DFT results

compound	symmetry	case	theory	remark	result	lab value
SnPtS₄	P2/m	-	HSE	-	computed band gap 1.74 eV	-
TaWRh₃Co₃	P-4m2	-	r²SCAN	-	net magnetic moment 0.34 μB per atom	-
LiYCu₄	F-43m	-0.75% [110] uniaxial strain	MACE-MPA-0 (machine-learned potential)	-	volume 15.6 Å³ per atom	-
NaTiNb2O6	P4/mmm	-	GGA-PBEsol	doubtful	density of states within about 0.2 eV of the Fermi level 0.369 states/eV per atom; spin polarisation near the Fermi level 49.19 %	-
Ag₅FCl₄	I4/mmm	lattice fixed to that of Ag₅FBr₄	GGA-PBEsol	doubtful	hole mass (harmonic mean over directions) 2.274 m_e	-
ReSSe	R3m	-	GGA-PBE	-	density of states within about 0.2 eV of the Fermi level 0.699 states/eV per atom; mean Fermi velocity 3.491 10⁵ m/s	-
Ba₂AlTaO₆	P4/mmm	shear strain of +3.6% between the [100] and [001] directions	GGA-PBE	-	energy relative to the unstrained cell 6.300 meV/atom; shear stress 4.263 GPa	-
ordered K₀.₅Na₀.₅LiSe	P4mm	+2% (001) biaxial strain, out-of-plane dimension fixed	GW (G0W0 from PBE)	-	computed band gap 3.52 eV	-
rock-salt LiCl	Fm-3m	+2% (001) biaxial strain, out-of-plane dimension fixed	r²SCAN	-	static dielectric constant 15.9	unstrained LiCl (Fm-3m): static permittivity 11.05 (static)
AgAl₃	P6₃/mmc	-	PET-OMAD-S (machine-learned potential)	-	volume 17.7 Å³ per atom	-
Cu4Ga2O7	P63/mmc	-	GGA-PBEsol	-	density 5.952 g/cm³; mean distance to the nearest neighbour 1.925 Å; lattice constant a 3.142 Å; lattice constant c 33.00 Å; mean distance from the Cu site to its 4 nearest neighbours 1.940 Å	-
Mg₂SrSn₂S₅	I4/mmm	-	SevenNet-0 (machine-learned potential)	-	volume 23.4 Å³ per atom	-
ordered BaSn₀.₅Ge₀.₅S₂	-	atomically thin sheet	vdW-DF-cx	-	hole mass (harmonic mean over directions) 0.314 m_e	-
GeBi₂Te₄	-	atomically thin sheet, +0.8% in-plane uniaxial strain perpendicular to the shortest lattice vector	GGA-PBE	-	hole mass (harmonic mean over directions) 0.646 m_e; energy relative to the unstrained cell 0.291 meV/atom; uniaxial stress, positive in tension 0.612 N/m	-
InGa3P4	R3m	-1.2% uniaxial strain along [1-100]	GGA-PBE	-	volume 22.1 Å³ per atom	-
PbGe₇	Pmm2	-	PET-MAD-S 1.6 (machine-learned potential)	-	formation energy 0.09 eV per atom	-
Sr₂CdInBi₄	I-4m2	-	PET-OMAD-S (machine-learned potential)	-	shear modulus (Hill average) 14.26 GPa; Young's modulus (Hill average) 37.72 GPa; elastic constant C11 56.50 GPa; elastic constant C12 36.92 GPa; elastic constant C13 28.97 GPa; elastic constant C33 34.59 GPa	-
Ta6PtAl	Pm-3	-	GGA-PBEsol	-	density of states within about 0.2 eV of the Fermi level 1.188 states/eV per atom	-
15R-ZnS	R3m	-	r²SCAN	-	density 4.138 g/cm³; mean distance to the nearest neighbour 2.332 Å; lattice constant a 3.808 Å; lattice constant c 46.71 Å; shortest distance from Zn to another atom 2.332 Å	a = 3.82, c = 46.8 Å (15R, hexagonal axes); ZnS (phase not stated): density 4 g/cm³
ordered Ba₀.₅Sr₀.₅Mg₂As₂	P-3m1	-	GGA-PBE	-	density 3.898 g/cm³; mean distance to the nearest neighbour 2.828 Å; lattice constant a 4.480 Å; lattice constant c 15.24 Å; mean distance from the As site to its 4 nearest neighbours 2.716 Å	-
InB₃Sb₄	R3m	-	r²SCAN	-	density of states within about 0.2 eV of the Fermi level 0.291 states/eV per atom	-
ordered Al₀.₂₅In₀.₇₅P₀.₂₅As₀.₇₅	Pm	at 3 GPa	LAK	-	computed band gap 1.39 eV	-
Mo	-	starting from a body-centered cubic lattice	revTPSS	-	density of states within about 0.2 eV of the Fermi level 0.602 states/eV per atom; mean Fermi velocity 7.951 10⁵ m/s	-
ordered Si₀.₅Sn₀.₅	P6₃mc	-	r²SCAN	-	computed band gap 0.37 eV	-
Ga2SeS	P-6m2	at 1 GPa	PBE+D3(BJ)	-	change in volume -2.848 %	-
PbHgS₂	R-3m	lattice fixed to that of CdHgS₂	LDA	-	mean distance to the nearest neighbour 2.655 Å; mean distance from the Pb site to its 6 nearest neighbours 2.761 Å	-
PtAuAg₂Zn₄	Pmmm	-	PET-OMat-S (machine-learned potential)	doubtful: it relaxed to a cell whose proportions differ from the given one's by over 8%; without LO-TO splitting	highest zone-center phonon frequency 170 cm⁻¹	-
CrFeO₃	R-3	-	GGA-PBE	-	largest spin moment on one atom 3.760 μB	-
ordered Ba₀.₅Ca₀.₅NbO₃	Amm2	-	SevenNet-0 (machine-learned potential)	-	lowest optical phonon at the zone centre (negative if imaginary) -76.32 cm⁻¹	-
Co5Pd3	P-6m2	-	GGA-PBE	-	lattice constant a 2.640 Å; lattice constant c 16.88 Å; density 10.01 g/cm³; mean distance to the nearest neighbour 2.524 Å	-
CuPt-ordered GaAlAs2	R3m	+3.6% uniaxial strain along [0001]	GW (G0W0 from PBE)	-	computed band gap 1.48 eV	-
hexagonal BN	-	at 4.5 GPa	r²SCAN	-	computed band gap 3.67 eV	BN (hexagonal, P63/mmc) at ambient pressure: band gap 5.97 eV (single crystal)